Cs4MgAs2Cl12 (R-3m) was studied in DFT-LDA (remark: doubtful: it includes the strain energy of another functional's geometry), where its heat of formation equals -1.7 eV per atom.